Calculated properties

transition-state theory on r2SCAN+rVV10 predicts that the reaction [C6H5S]* + Hf(NMe2)4 → NMe2* + [C6H5S]Hf(NMe2)3* (Hf(NMe2)4 = tetrakis(dimethylamido)hafnium) at a full inhibitor layer of benzenethiol (bound by PhSH → C6H5S* + ½ H2; 1.9 per nm²) on bare Ru(0001) (1.57 nm² cell, gas at 10 Pa) (remark: not checked against measurements; from a constrained structure, not a true saddle; with estimated vibrations) has a lg(A/s⁻¹) for the forward reaction of the adsorbed reactant, T = 250 °C of 8.6 and a log10[k(250 °C)/s⁻¹] for the adsorbed precursor state reacting of -4.1.